When an In substitutional on Zn (In_{Zn}) in FeO3Zn in R-3 (substituted fraction x = 1/8) is calculated with r2SCAN+rVV10, the total spin magnetic moment of the cell is 33 Bohr magnetons.
We ran r2SCAN+D3(BJ) on neutral Li at an interstitial site (Li_{i}) in CsF6KSe in P312 (calculated in a cell of 27 atoms) and found that its total spin magnetic moment of the cell is 1 Bohr magnetons and its largest atomic spin magnetic moment is 0.141 Bohr magnetons.
When a neutral Sb vacancy (site 1 of 4) in InGa3Sb4 in Pm (32-atom cell) is calculated with PBEsol (remark: doubtful), the total spin magnetic moment of the cell is 0.499 Bohr magnetons and the largest atomic spin magnetic moment is 0.066 Bohr magnetons.
When a Rh substitutional on Nb (Rh_{Nb}) in ferroelectric LiNbO3 in R3c (substituted fraction x = 1/8) is calculated with Hartree-Fock, the total spin magnetic moment of the cell is 2 Bohr magnetons and the largest atomic spin magnetic moment is 0.664 Bohr magnetons.
We ran LDA on a neutral S antisite on the Hg site (S_{Hg}) (next to 2 Cl) in Cl4Hg2K2O3S in P21/m (calculated in a cell of 24 atoms) (remark: doubtful: the moment doesn't fit the electron count, so bands are partly filled on this k-mesh) and found that its total spin magnetic moment of the cell is 1.5 Bohr magnetons and its largest atomic spin magnetic moment is 0.989 Bohr magnetons.
We ran PBEsol on a neutral Cd vacancy (V_{Cd}) (site 3 of 3) in Cd3CsLiO4 in Cm (calculated in a cell of 27 atoms) and found that its total spin magnetic moment of the cell is 1.994 Bohr magnetons and its largest atomic spin magnetic moment is 0.290 Bohr magnetons.
We ran r2SCAN on a neutral Al vacancy (V_{Al}) (site 1 of 2) in ordered Al0.5Ga0.5N in P3m1 (calculated in a cell of 32 atoms) (remark: doubtful: two programs disagree under PBEsol) and found that its total spin magnetic moment of the cell is 3.001 Bohr magnetons.
When a Cd substitutional on Bi (Cd_{Bi}) in Bi2MnS4 in I41/amd (substituted fraction x = 1/8) is calculated with optB88-vdW+U (remark: doubtful), the total spin magnetic moment of the cell is 0.030 Bohr magnetons and the largest atomic spin magnetic moment is 4.382 Bohr magnetons.
When a Se substitutional on Al (Se_{Al}) in delafossite AlCuO2 in R-3m (substituted fraction x = 1/7) is calculated with optB88-vdW, the total spin magnetic moment of the cell is 0.999 Bohr magnetons and the largest atomic spin magnetic moment is 0.405 Bohr magnetons.
We ran optPBE-vdW on a neutral Y-on-Ag antisite in BaYAgSSe2 in Cmcm (36-atom cell) (remark: doubtful: the moment doesn't fit the electron count, so bands are partly filled on this k-mesh) and found that its total spin magnetic moment of the cell is 1.248 Bohr magnetons and its largest atomic spin magnetic moment is 0.316 Bohr magnetons.
We ran PBEsol on a neutral Na vacancy (site 1 of 2) in Na2LiRhCl6 in R3 (30-atom cell) and found that its total spin magnetic moment of the cell is 1 Bohr magnetons and its largest atomic spin magnetic moment is 0.295 Bohr magnetons.
We ran r2SCAN+D3(BJ)-ATM on Te substituting for I in HfBr2I2 in P-1 (1 in 12) and found that its total spin magnetic moment of the cell is 1 Bohr magnetons and its largest atomic spin magnetic moment is 0.537 Bohr magnetons.
When a neutral As vacancy (V_{As}) (8-fold site) in As2Ca2Cd in Cmc21 (calculated in a cell of 30 atoms) is calculated with mBEEF, the total spin magnetic moment of the cell is 1 Bohr magnetons and the largest atomic spin magnetic moment is 0.081 Bohr magnetons.
We ran r2SCAN on a F substitutional on O (F_{O}) in AsFrO6Te in P312 (substituted fraction x = 1/18) (remark: doubtful: the cell isn't fully relaxed) and found that its total spin magnetic moment of the cell is 1 Bohr magnetons and its largest atomic spin magnetic moment is 0.187 Bohr magnetons.
We ran WC on a neutral As vacancy (V_{As}) (next to 3 Al and 1 In) in AlAs3GaIn in P3m1 (calculated in a cell of 24 atoms) (remark: doubtful: the moment doesn't fit the electron count, so bands are partly filled on this k-mesh) and found that its total spin magnetic moment of the cell is 0.641 Bohr magnetons and its largest atomic spin magnetic moment is 0.035 Bohr magnetons.
When a Ni substitutional on Pd (Ni_{Pd}) (site 1 of 5) in AgCrPd14 in P4/mmm (substituted fraction x = 1/28) is calculated with HSE06 (remark: doubtful), the total spin magnetic moment of the cell is 1.125 Bohr magnetons.
We ran PBEsol+SOC on a neutral Rh antisite on the Na site (Rh_{Na}) in NaRhSe2 in R-3m (calculated in a cell of 28 atoms) and found that its total spin magnetic moment of the cell is 1.98 Bohr magnetons, its largest atomic spin magnetic moment is 1.076 Bohr magnetons and its maximum absolute site-resolved orbital moment m_orb is 0.258 Bohr magnetons.
We ran WC on a Pb substitutional on P (Pb_{P}) (site 2 of 4) in P4RuSi4 in P1 (substituted fraction x = 1/16) (remark: doubtful: the moment doesn't fit the electron count, so bands are partly filled on this k-mesh) and found that its total spin magnetic moment of the cell is 0.590 Bohr magnetons and its largest atomic spin magnetic moment is 0.105 Bohr magnetons.
We ran r2SCAN+rVV10 on an As substitutional on O (As_{O}) (5-fold site) in Ba2LaNbO6 in C2/m (substituted fraction x = 1/24) and found that its total spin magnetic moment of the cell is 1 Bohr magnetons and its largest atomic spin magnetic moment is 0.449 Bohr magnetons.
We ran PBEsol on a Ta substitutional on Hf (Ta_{Hf}) in Ba3Hf2O9Zr in P-3m1 (substituted fraction x = 1/6) (remark: doubtful) and found that its total spin magnetic moment of the cell is 0.463 Bohr magnetons and its largest atomic spin magnetic moment is 0.073 Bohr magnetons.
We ran LDA on O substituting for F (site 1 of 3) in CaPdF5 in C2/c (10% O) and found that its total spin magnetic moment of the cell is 1 Bohr magnetons and its largest atomic spin magnetic moment is 0.589 Bohr magnetons.
When a Mo substitutional on vanadium (Mo_{V}) in Pd3V in Pm-3m (11.1% Mo doping) is calculated with r2SCAN, the total spin magnetic moment of the cell is 13.34 Bohr magnetons and the largest atomic spin magnetic moment is 1.920 Bohr magnetons.
We ran SCAN+rVV10 on a neutral Sb vacancy (V_{Sb}) (next to 4 In) in Al2As2InSb in P3m1 (calculated in a cell of 48 atoms) (remark: doubtful: the moment doesn't fit the electron count, so bands are partly filled on this k-mesh) and found that its total spin magnetic moment of the cell is 0.778 Bohr magnetons and its largest atomic spin magnetic moment is 0.068 Bohr magnetons.
We ran r2SCAN+D3(BJ) on a neutral Br vacancy (V_{Br}) in ordered AlSCl0.5Br0.5 in Cm (calculated in a cell of 36 atoms) and found that its total spin magnetic moment of the cell is 1 Bohr magnetons and its largest atomic spin magnetic moment is 0.292 Bohr magnetons.
We ran r2SCAN on a Ta substitutional on Ag (Ta_{Ag}) in AgCNO in P21/m (substituted fraction x = 1/8) and found that its total spin magnetic moment of the cell is 2 Bohr magnetons and its largest atomic spin magnetic moment is 0.725 Bohr magnetons.
We ran RS-DDH on a Ta substitutional on Zr (Ta_{Zr}) in Hf2S2Se4Zr in P-3m1 (substituted fraction x = 1/4) (remark: doubtful) and found that its total spin magnetic moment of the cell is 0.500 Bohr magnetons and its largest atomic spin magnetic moment is 0.159 Bohr magnetons.
When a Sb substitutional on Si (Sb_{Si}) (site 1 of 3) in breyite (CaO3Si) in P-1 (substituted fraction x = 1/6) is calculated with r2SCAN, the total spin magnetic moment of the cell is 1 Bohr magnetons and the largest atomic spin magnetic moment is 0.212 Bohr magnetons.
When a P substitutional on Se (P_{Se}) (next to 1 Rh and 2 Sb) in a sheet of RhSbSe4 (substituted fraction x = 1/24) is calculated with PBEsol (remark: doubtful), the total spin magnetic moment of the cell is 0.500 Bohr magnetons and the largest atomic spin magnetic moment is 0.098 Bohr magnetons.
When P substituting for S (site 3 of 3) in Ba2HgS3 in Pnma (8.33% P) is calculated with LDA, the total spin magnetic moment of the cell is 0.999 Bohr magnetons and the largest atomic spin magnetic moment is 0.597 Bohr magnetons.
When W substituting for Ag in Ag2CdGeS4 in Pmn21 (1 in 8) is calculated with r2SCAN, the total spin magnetic moment of the cell is 1 Bohr magnetons and the largest atomic spin magnetic moment is 0.552 Bohr magnetons.
When a Ca substitutional on Cr (Ca_{Cr}) in L12-ordered CrPt3 (substituted fraction x = 1/8) is calculated with PBEsol (remark: doubtful), the total spin magnetic moment of the cell is 17.47 Bohr magnetons.
When a neutral Se vacancy (V_{Se}) in O2Rb5RhSe in P4/mmm (calculated in a cell of 36 atoms) is calculated with BLYP (remark: doubtful: the moment doesn't fit the electron count, so bands are partly filled on this k-mesh), the total spin magnetic moment of the cell is 7.694 Bohr magnetons and the largest atomic spin magnetic moment is 1.241 Bohr magnetons.